Simulation summary

ordered CdTe$_{0.75}$Se$_{0.25}$ (P$\bar{4}$3m), +1% equibiaxial strain in (111) by PBE → average volume per atom 35.0 Å3/atom